DFT results

- CsKO (space group F-43m, No. 216), (111) plane strained biaxially by +0.8%: GGA-PBE volume 27.2 Å³/atom